PBE run on CoNi6Al (P4/mmm, #123) finished: E_form = -0.20 eV per atom
PBE run on TiSiN2O (Cc, #9) (remark: doubtful: it includes the strain energy of another functional's geometry) finished: E_form = -1.70 eV per atom
PBE run on AgCu2Al (P3m1, #156) finished: E_form = -0.08 eV per atom
PBE+D4 run on ordered In0.125Ga0.625Al0.25As (Cm, #8) (remark: doubtful: it includes the strain energy of another functional's geometry) finished: E_form = -0.28 eV per atom
MACE-MPA-0 (machine-learned potential) run on MnFe4 (R-3m, #166) finished: E_form = 0.08 eV per atom
LDA run on CaMgCl4 (C2/m, #12), C2/m-ordered, unlike-pair fraction 50% (remark: doubtful: it includes the strain energy of another functional's geometry) finished: E_form = -2.31 eV per atom
r²SCAN+rVV10 run on TaTiSe2Te2 (P3m1, #156) (remark: doubtful: it includes the strain energy of another functional's geometry) finished: E_form = -0.80 eV per atom
PBE run on ScYAl2O6 (I-42m, #121) (remark: doubtful: it includes the strain energy of another functional's geometry) finished: E_form = -3.15 eV per atom
PET-OMat-S (machine-learned potential) run on MoCoCuAl6 (I4mm, #107) finished: E_form = -0.05 eV per atom
SCAN run on TaNb5C5 (Cm, #8) (remark: doubtful: it includes the strain energy of another functional's geometry) finished: E_form = -0.71 eV per atom
SevenNet-l3i5 (machine-learned potential) run on BAlAsSb (P3m1, #156) finished: E_form = 0.06 eV per atom
SevenNet-0 (machine-learned potential) run on Pb3ZrNb2O9 (Cmmm, #65) finished: E_form = -2.10 eV per atom
SevenNet-l3i5 (machine-learned potential) run on MgInAlO4 (R3m, #160) finished: E_form = -2.40 eV per atom
r2SCAN run on Co6PtNi (P-6m2, #187) (remark: doubtful: it includes the strain energy of another functional's geometry) finished: E_form = -0.06 eV per atom
optB86b-vdW run on SnMo3Te8 (Pmm2, #25) (remark: doubtful: it includes the strain energy of another functional's geometry) finished: E_form = -0.08 eV per atom
PBE run on WReSe2Te2 (P3m1) (remark: doubtful: it includes the strain energy of another functional's geometry) finished: E_form = -0.03 eV per atom
PBE run on TiSSe, freestanding sheet finished: E_form = -1.22 eV per atom
r2SCAN run on Na2LiS3 (Amm2, #38) (remark: doubtful: it includes the strain energy of another functional's geometry) finished: E_form = -1.02 eV per atom
vdW-DF-cx run on WSiC2 (P-4m2, #115) finished: E_form = 0.44 eV per atom
LAK run on In2GaP3 (Cm) (remark: doubtful: it includes the strain energy of another functional's geometry) finished: E_form = -0.47 eV per atom
PBEsol run on InGaC3N6 (R3c, #161) finished: E_form = 0.00 eV per atom
PBE run on TaW4GeSi9 (I4mm, #107) finished: E_form = -0.30 eV per atom
PBE run on Cs6Cr2O5 (Cm, #8) finished: E_form = -1.26 eV per atom
r2SCAN run on TiWO5 (Amm2, #38) (remark: doubtful: it includes the strain energy of another functional's geometry) finished: E_form = -2.61 eV per atom
SevenNet-0 (machine-learned potential) run on TiO2 (titania) (Pnma, #62) finished: E_form = -3.08 eV per atom; vs observed: TiO2 (phase not stated): formation enthalpy = -944.7 kJ/mol (298 K)
PBE run on V4Ir7Si2 (Pbam, #55) finished: E_form = -0.53 eV per atom
PBEsol run on Cs2CdSnBr2Cl4 (I4/mmm, #139) finished: E_form = -1.48 eV per atom
PBE+U run on Eu2CdB6O12 (R-3) finished: E_form = -2.87 eV per atom
MACE-MPA-0 (machine-learned potential) run on ScAl5N6 (P3m1, #156) finished: E_form = -1.43 eV per atom
MS2 run on TaW (R-3m, #166) finished: E_form = 0.35 eV per atom
PBEsol run on rock-salt mercuric telluride (Fm-3m, #225) finished: E_form = -0.09 eV per atom; vs observed: HgTe (F-43m): formation enthalpy = -33.9 kJ/mol (298 K)
PET-MAD-S 1.6 (machine-learned potential) run on ZnSiN2 (zinc silicon nitride) (P-6m2, #187) (remark: doubtful: it includes the strain energy of another functional's geometry) finished: E_form = 0.32 eV per atom